| Compound | Space group | Functional | Remark | Energy of mixing from TiTa2Mo and TiTa2W in the Immm structure [meV/atom] |
|---|---|---|---|---|
| W2MoTa6Ti3 | Immm | LDA | doubtful: it includes the strain energy of another functional's geometry | 0.638 |